First-principles data

## Ga1 Pb7 Sn1 (space group P312)
hybrid DFT (HSE06) results
remark: doubtful: it includes the strain energy of another functional's geometry
ΔH$_{mix}$ relative to Pb$_{7}$Sn$_{2}$ (P-31m) and Pb$_{7}$Ga$_{2}$ (P-31m): -1.835 meV atom⁻¹